Calculated properties

The (0001) surface of BaInGeH [R3m] was studied in r2SCAN+rVV10, where its surface energy equals 0.41 J/m². The (201) surface of Ba2Ni2Ga3Al [Cm] (no spin) was studied in r2SCAN, where its surface energy equals 0.89 J/m². Within r2SCAN+rVV10, ZrHg(110) surface [P4/mmm, #123] is found to have a surface energy of 1.52 J/m². TmPdGe(051) surface [Imm2, #44] was studied in r2SCAN, where its surface energy equals 1.47 J/m². The (101) surface of KIn3Cl4 [P21/m] was studied in r2SCAN+rVV10, where its surface energy equals 0.31 J/m². Within PBE, Cu3Au-type ScPt₃(110) surface is found to have a surface energy of 2.00 J/m². Within r2SCAN, Ti₂IrCuSn₂(110) surface [I-42d, #122] is found to have a surface energy of 1.84 J/m². Within r2SCAN, LiAlSiO₄(010) surface [Imma, #74] is found to have a surface energy of 2.51 J/m². B19 WIr(011) surface was studied in PBE, where its surface energy equals 2.89 J/m². Within PBE, the (114) surface of Au3Cd [I4/mmm] is found to have a surface energy of 0.67 J/m². PoOBr₂(001) surface [P2₁/m, #11] was studied in r2SCAN+rVV10, where its surface energy equals 0.10 J/m². AcNiAl(10-10) surface [P-62m, #189] (treated as non-magnetic) was studied in r2SCAN (remark: perhaps lowered by a distortion), where its surface energy equals 0.95 J/m². Within rev-vdW-DF2, HgCl₂(01-13) surface [P-3m1, #164] (remark: perhaps lowered by a distortion) is found to have a surface energy of 0.17 J/m². CdI2-type GeI₂(0001) surface [P-3m1, #164] was studied in r2SCAN+D4, where its surface energy equals 0.08 J/m². The (211) surface of NaF [Pm-3m] was studied in r2SCAN, where its surface energy equals 0.45 J/m². Within r2SCAN, the (10-11) surface of Hf [P6/mmm] is found to have a surface energy of 2.01 J/m².